We ran r²SCAN on In2AlO4 in #194 and found that its theoretical density is 6.40 g cm⁻³, its E_hull (compound itself excluded from the hull) is 325 meV per atom, its cohesive energy per atom is 4.78 eV atom⁻¹ and its DOS at the Fermi level is 0.19 per eV per atom. We ran r2SCAN+U on Ti2GeO5 in Pbca and found that its computed Eg^dir is 1.80 eV. We ran r2SCAN+rVV10 on TiAlAs2 in #31 and found that its E_f is -0.80 eV atom⁻¹. When FeAlGe2 in #166 is calculated with r²SCAN, the E_f is 0.06 eV atom⁻¹. We ran r²SCAN on Na2SiH6 in #164 and found that its computed Eg^dir is 2.00 eV. We ran r²SCAN on Sc5CS4 in #12 and found that its cell volume per atom is 16.8 A^3/atom. We ran r²SCAN on Ba2Si(BF4)2F6 in P1 and found that its high-frequency dielectric constant ε∞ (r2SCAN) is 2.08. We ran r²SCAN on Ta3Fe2Si in #2 and found that its theoretical density is 13.06 g cm⁻³, its E_hull (compound itself excluded from the hull) is 16 meV per atom, its cohesive energy per atom is 6.66 eV atom⁻¹ and its DOS at the Fermi level is 0.50 per eV per atom. We ran r²SCAN on LiSr3RuO6 in R-3c and found that its highest magnetic moment on any atom is 1.57 μ_B, its magnetic polarization J is 0.00 T and its energy of the lowest non-ferromagnetic order relative to the ferromagnetic state is -28 meV per magnetic atom. We ran r2SCAN+rVV10 on ZrSnW2N6 in #15 and found that its E_f is -0.65 eV atom⁻¹. We ran rev-vdW-DF2 on S in #5 and found that its theoretical density is 1.92 g cm⁻³. In experiments on S (octahedral (orthorhombic), Fddd), the density is 2.07 g/cm³ (273 K). We ran r²SCAN on L10 TiGa in P4/mmm and found that its cell volume per atom is 15.4 A^3/atom. When BiRu2O5 in #11 is calculated with r2SCAN+rVV10, the highest magnetic moment on any atom is 0.40 μ_B, the magnetic polarization J is 0.00 T and the energy of the lowest non-ferromagnetic order relative to the ferromagnetic state is -8 meV per magnetic atom. When Ba3YInSb4 in P-43n is calculated with r²SCAN, the net magnetic moment μ is 0.00 Bohr magnetons per atom. We ran r2SCAN+U on Sr3NiO3(O2) in #25 and found that its net magnetic moment μ is 0.00 Bohr magnetons per atom. When Ga7Ge2 in #12 is calculated with r²SCAN, the E_f is 0.06 eV atom⁻¹.